Calculated properties

According to RPBE//rev-vdW-DF2, SiI2OC(CH3)(CHC(CH3)(O)) on the Ni/Si-terminated NiSi(111) surface (remark: the same calculation in rev-vdW-DF2 missed its lab check; some starts fell apart, so it may be short-lived) has a formation energy (against CH4(g), H2O(g), SiH4(g), HI(g) and H2(g)) of 3.86 eV.

At the rev-vdW-DF2 level, Ir(ads) on Ir(111) (Zn precoverage: 9.7 atoms per nm²) (periodic surface cell of 1.03 square nanometres) (remark: this method missed its lab check on clean surfaces) shows a formation energy (against Ir(s)) of 0.87 eV and a change in adsorption energy from the clean surface (positive if weaker) of -0.96 eV.

At the optB88-vdW//rev-vdW-DF2 level, ZrI adsorbed on Si-terminated ZrSi2(021) (axes c < a < b) (remark: the same calculation in rev-vdW-DF2 missed its lab check) shows a formation energy (against Zr(s), HI(g) and H2(g)) of -2.78 eV.

According to r2SCAN, N on O's site in amorphous In-Ga-Zn oxide (In:Ga:Zn = 2:3:1) (at an O site originally bonded to Ga at 1.84 Å, Ga at 1.85 Å, In at 2.16 Å, Fermi level at the conduction band minimum, against ½N2 and ½O2) (remark: a learned potential made the glass; not checked against measurements, and a related check on crystals missed; one site in one model; the holes would rather be in the valence band) has a formation energy (charge +1) of 6.34 eV.

According to r2SCAN, interstitial Cl in amorphous In-Ga oxide (In:Ga = 1:2) (at a site where it rests at charge -1 as a chloride ion, with Cl bonded to Ga at 2.47 Å, In at 2.50 Å, Fermi level at the conduction band minimum, against ½Cl2) (remark: a learned potential made the glass; not checked against measurements; one site in one model) has a formation energy (charge -1) of -0.47 eV.

According to HSE06, N on O's site in amorphous Ga-Zn oxide (Ga:Zn = 2:1) (at an O site originally bonded to Ga at 1.83 Å, Ga at 1.94 Å, Zn at 2.09 Å, Fermi level at the conduction band minimum, against ½N2 and ½O2) (remark: a learned potential made the glass; not checked against measurements, and a related check on crystals missed; one site in one model) has a formation energy (charge -1) of 3.43 eV.

At the HISS level, F on O's site in amorphous In-Ga-Zn oxide (In:Ga:Zn = 1:3:6) (at an O site originally bonded to Ga at 1.82 Å, Ga at 1.90 Å, Zn at 2.02 Å, Fermi level at the conduction band minimum, against ½F2 and ½O2) (remark: a learned potential made the glass; not checked against measurements; one site in one model) shows a formation energy (charge +1) of -0.51 eV.

At the HSE06 level, V_O defect in the interface region of a-SiO2 on a-InGaZnO4, interface model 2 (4.4 Å from interface 1 in a-SiO2, coordinated by 2 Si, EF at the a-InGaZnO4 VBM, chemical potential referenced to O2 molecules) (remark: one site in one model; not checked against measurements) shows a formation energy (charge +1) of 4.48 eV and a formation energy (charge 0) of 5.91 eV.

According to rev-vdW-DF2, N(CH3)2 adsorbed on the Si-terminated TaSi2(10-12) surface (remark: this method missed its lab check) has a formation energy (against CH4(g), NH3(g) and H2(g)) of 0.60 eV.

At the r2SCAN+rVV10//rev-vdW-DF2 level, the (CH3)3CN adsorbate on a tetragonal MoSi2(112) slab with Si termination and a pre-existing Si adlayer of 16.9 atoms/nm² (periodic surface cell of 1.24 square nanometres) (remark: the same calculation in rev-vdW-DF2 missed its lab check on clean surfaces; the surface itself rearranges; the layer rearranges into a lower form than its reference) shows a formation energy (against CH4(g), NH3(g) and H2(g)) of 1.56 eV and a change in adsorption energy from the clean surface (positive if weaker) of -0.50 eV.

At the RPBE//rev-vdW-DF2 level, BHF adsorbed on the Mo(110) surface (remark: the same calculation in rev-vdW-DF2 missed its lab check) shows a formation energy (against BH3(g), HF(g) and H2(g)) of -2.59 eV.

At the RPBE//rev-vdW-DF2 level, CNH2 adsorbed on Si-terminated t-WSi2(112) (remark: the same calculation in rev-vdW-DF2 missed its lab check) shows a formation energy (against CH4(g), NH3(g) and H2(g)) of 2.23 eV.

According to HSE06, an interstitial N2 molecule in a-InGaZnO of composition In:Ga:Zn = 3:1:2 (cavity-adjacent position occupied in the 0 charge state by molecular N2, with a 2.56 Å In–N bond and the second N uncoordinated by metal, εF at the CBM, chemical potential taken from N2 gas) (remark: a learned potential made the glass; not checked against measurements; without dispersion; one site in one model) has a formation energy (charge 0) of 1.49 eV.

According to HISS, an O vacancy adjacent to the Si(001)/SiO2 interface in model 2 (a-SiO2, 2.5 Å from interface 1, 2-Si-bonded site, EF at Si VBM, chemical potential from the O2 molecule) (remark: one site in one model; not checked against measurements) has a formation energy (charge +2) of 8.50 eV, a formation energy (charge +1) of 8.21 eV and a formation energy (charge 0) of 6.34 eV.

At the HISS level, N on O's site in amorphous In-Ga-Zn oxide (In:Ga:Zn = 1:4:1) (at an O site originally bonded to Ga at 1.81 Å, Ga at 1.87 Å, Zn at 1.94 Å, Fermi level at the conduction band minimum, against ½N2 and ½O2) (remark: a learned potential made the glass; not checked against measurements, and a related check on crystals missed; a single hole may be bound too weakly; one site in one model) shows a formation energy (charge 0) of 4.78 eV.

At the r2SCAN level, F_i in amorphous InGaZnO4 generated with a cooling rate of 270 K/ps (mean over sites, EF = Ec, versus ½F2) (remark: a learned potential made the glass; not checked against measurements) shows a formation energy (charge -1) of -3.35 eV.